When CuBe (Pm-3m, no. 221) (in tension along [111], other stresses relaxed) is calculated with DFT (PBEsol) (remark: the same calculation in r2SCAN missed its lab check; in r2SCAN an instability sets in before the peak), the theoretical tensile strength, taken at the first true-stress peak is 27.4 GPa.
We ran HSE06 on r²SCAN+rVV10 geometries on SnS2 (P-3m1) (1T polytype, in tension along [2-1-10], other stresses relaxed) (remark: the same calculation in r2SCAN+rVV10 missed its lab check; in r2SCAN+rVV10 an instability sets in before the peak) and found that its σ$_{ideal}$ in tension, estimated at r2SCAN+rVV10's strain of maximum stress is 12.1 GPa.
When TiSi2 (P6222) (C40 structure, in tension along [0001], other stresses relaxed) is calculated with RPBE (remark: the same calculation in r2SCAN missed its lab check; in r2SCAN an instability sets in before the peak), the theoretical tensile strength, taken at the first true-stress peak is 31.9 GPa.
When interstitial B at the Σ9 (221)[1-10] symmetric tilt grain boundary in CsCl-type NiAl (one B atom per 0.25 nm² of boundary, pulled along its normal at 0 K with the lateral lattice held, 56-site bicrystal 4.0 Å across at its narrowest with boundaries 14 Å apart) is calculated with DFT (r2SCAN) (remark: not checked against measurements; a lower structure of the boundary may exist; a rearranged structure's, as it gave way in part first, so it may depend much on the loading steps; usually a few % past an instability), the ideal tensile strength (maximum normal stress) is 18.6 GPa.
When an ordered alloy with Ca on 1 of 16 Ru sites in Ru (P63/mmc) (neutral Ru15Ca cell of symmetry P-6m2, in tension along [0001], other stresses relaxed) is calculated with DFT (r2SCAN) (remark: not checked against measurements; run without spin, though a magnetic state lies lower at the highest stress; earlier instabilities weren't tested; the pure host has one before its peak), the theoretical tensile strength, taken at the first true-stress peak is 28.1 GPa, the engineering strain corresponding to the ideal tensile strength is 17.5 % and the relative change in ideal tensile strength (ITS) compared with the undoped material is -38.2 %.
When ZrN (Fm-3m, no. 225) (under a constant hydrostatic pressure of 8 GPa, in tension along [111], other stresses relaxed, stress and strain counted from the hydrostatic state) is calculated with DFT (PBEsol) (remark: not checked against measurements; in r2SCAN an instability sets in before the peak), the theoretical tensile strength, taken at the first true-stress peak is 103.4 GPa and the engineering strain corresponding to the ideal tensile strength is 42.5 %.